Simulation summary

With r2SCAN, we obtain for the (11-20) surface of RbScHgBr6 [P312] (14.1 Å film) a CBM depth below vacuum of 4.49 eV.